First-principles data

DFT (r2SCAN) predicts that CoPd6Cu (P4/mmm) has an average Bader volume of Co of 10.9 Å³, an average Bader volume of Pd of 15.2 Å³ and an average Bader volume of Cu of 11.3 Å³.

DFT (r2SCAN) predicts that AlPd5Mg2 (Pbam) has an average Bader volume of Mg of 5.2 Å³, an average Bader volume of Pd of 20.4 Å³ and an average Bader volume of Al of 6.7 Å³.

r2SCAN+rVV10 predicts that C20H14N2O2 (P21/c) has an average Bader volume of C of 10.4 Å³, an average Bader volume of H of 6.2 Å³, an average Bader volume of O of 16.4 Å³ and an average Bader volume of N of 15.6 Å³.

DFT (r2SCAN) predicts that Zn6Cu5Pt (Immm) has an average Bader volume of Pt of 19.3 Å³, an average Bader volume of Cu of 12.6 Å³ and an average Bader volume of Zn of 11.9 Å³.

r2SCAN+rVV10 predicts that BaCuCmTe3 (Cmcm) has an average Bader volume of Ba of 28.2 Å³, an average Bader volume of Cu of 16.5 Å³, a Bader basin volume averaged over Cm sites of 21.3 Å³ and an average Bader volume of Te of 41.1 Å³.

DFT (r2SCAN) gives Ce2Te4O11Cl2 (P-1) an average Bader volume of Ce of 15.7 Å³, an average Bader volume of Te of 20.5 Å³, an average Bader volume of Cl of 33.0 Å³ and an average Bader volume of O of 16.6 Å³.

DFT (r2SCAN) gives SnPt4Ge (C2/c) an average Bader volume of Pt of 19.7 Å³, an average Bader volume of Sn of 15.9 Å³ and an average Bader volume of Ge of 10.5 Å³.

DFT (r2SCAN) predicts that hexagonal LuH3 has an average Bader volume of Lu of 12.8 Å³ and an average Bader volume of H of 7.2 Å³.

DFT (r2SCAN) gives BaMg2Ni (Cmcm) an average Bader volume of Ba of 31.7 Å³, an average Bader volume of Mg of 15.3 Å³ and an average Bader volume of Ni of 42.0 Å³.

r2SCAN+rVV10 gives TbCsS2 (R-3m) an average Bader volume of Cs of 35.0 Å³, an average Bader volume of Tb of 16.4 Å³ and an average Bader volume of S of 32.0 Å³.

r2SCAN+U predicts that SrMgNiF6 (P-31c) has an average Bader volume of Sr of 17.6 Å³, an average Bader volume of Mg of 4.4 Å³, an average Bader volume of Ni of 8.8 Å³ and an average Bader volume of F of 15.5 Å³.

DFT (r2SCAN) gives AlSc2Na3O6 (C2/m) an average Bader volume of Na of 7.8 Å³, an average Bader volume of Sc of 8.2 Å³, an average Bader volume of Al of 3.4 Å³ and an average Bader volume of O of 14.6 Å³.

DFT (r2SCAN) gives Cd2(PO4)F (C2/c) an average Bader volume of Cd of 14.7 Å³, an average Bader volume of P of 2.8 Å³, an average Bader volume of O of 14.9 Å³ and an average Bader volume of F of 13.7 Å³.

r2SCAN+U predicts that CrPtCoO6 (C2/c) has an average Bader volume of Co of 8.1 Å³, an average Bader volume of Pt of 11.6 Å³, an average Bader volume of Cr of 6.7 Å³ and an average Bader volume of O of 10.8 Å³.

DFT (r2SCAN) gives Y6BSe3S2 (C2/m) an average Bader volume of Y of 15.7 Å³, an average Bader volume of B of 25.7 Å³, an average Bader volume of Se of 31.5 Å³ and an average Bader volume of S of 27.4 Å³.

r2SCAN+U+rVV10 predicts that Co3Tl2F8 (C2/m) has an average Bader volume of Tl of 31.9 Å³, an average Bader volume of Co of 9.3 Å³ and an average Bader volume of F of 14.5 Å³.

DFT (r2SCAN) predicts that TiPd2Ge (I4/mmm) has an average Bader volume of Pd of 16.8 Å³, an average Bader volume of Ti of 9.8 Å³ and an average Bader volume of Ge of 16.4 Å³.

r2SCAN+rVV10 gives C10H10O4 (P21/c) an average Bader volume of C of 9.2 Å³, an average Bader volume of H of 6.1 Å³ and an average Bader volume of O of 16.5 Å³.

DFT (r2SCAN) gives BiTi2 (I4/mmm) an average Bader volume of Ti of 14.9 Å³ and an average Bader volume of Bi of 28.2 Å³.

r2SCAN+U predicts that Ag6CuF12 (P-1) has an average Bader volume of Ag of 16.9 Å³, an average Bader volume of Cu of 8.6 Å³ and an average Bader volume of F of 13.3 Å³.

r2SCAN+rVV10 predicts that FrAs4O6Cl (P6/mmm) has an average Bader volume of Fr of 39.9 Å³, an average Bader volume of As of 15.9 Å³, an average Bader volume of O of 15.4 Å³ and an average Bader volume of Cl of 32.8 Å³.

r2SCAN+U+rVV10 gives Fe2HgRbCl8 (C2/m) an average Bader volume of Rb of 28.7 Å³, an average Bader volume of Hg of 27.2 Å³, an average Bader volume of Fe of 11.2 Å³ and an average Bader volume of Cl of 31.9 Å³.

DFT (r2SCAN) gives Zn4Pd15Nb (P4/mmm) an average Bader volume of Nb of 12.4 Å³, an average Bader volume of Pd of 15.7 Å³ and an average Bader volume of Zn of 11.3 Å³.

r2SCAN+rVV10 gives C14H14Fe2O8Se (P-1) an average Bader volume of Fe of 9.3 Å³, an average Bader volume of H of 6.4 Å³, an average Bader volume of C of 8.6 Å³, an average Bader volume of O of 17.8 Å³ and an average Bader volume of Se of 27.1 Å³.

r2SCAN+rVV10 predicts that Pd2Sr3As3 (Cmcm) has an average Bader volume of Sr of 19.2 Å³, an average Bader volume of Pd of 24.5 Å³ and an average Bader volume of As of 29.2 Å³.

DFT (r2SCAN) gives SnTi4Se8 (R-3m) an average Bader volume of Ti of 10.0 Å³, an average Bader volume of Sn of 22.6 Å³ and an average Bader volume of Se of 31.7 Å³.

DFT (r2SCAN) gives ZnCuV (Cmme) an average Bader volume of V of 12.1 Å³, an average Bader volume of Cu of 13.3 Å³ and an average Bader volume of Zn of 13.0 Å³.

DFT (r2SCAN) predicts that Hf4SbAsP2 (P-6m2) has an average Bader volume of Hf of 14.0 Å³, an average Bader volume of Sb of 29.9 Å³, an average Bader volume of As of 25.6 Å³ and an average Bader volume of P of 22.7 Å³.

DFT (r2SCAN) predicts that BiAg3Pd4 (I4/mmm) has an average Bader volume of Pd of 17.0 Å³, an average Bader volume of Ag of 16.2 Å³ and an average Bader volume of Bi of 19.3 Å³.

DFT (r2SCAN) gives orthorhombic-I ZrO2 (Pbca) an average Bader volume of Zr of 9.9 Å³ and an average Bader volume of O of 12.0 Å³.

DFT (r2SCAN) predicts that IrLu3 (Pnma) has an average Bader volume of Lu of 20.5 Å³ and an average Bader volume of Ir of 36.5 Å³.

DFT (r2SCAN) gives Ba4MgRe2O12 (R3m) an average Bader volume of Ba of 22.2 Å³, an average Bader volume of Mg of 4.5 Å³, an average Bader volume of Re of 8.5 Å³ and an average Bader volume of O of 13.5 Å³.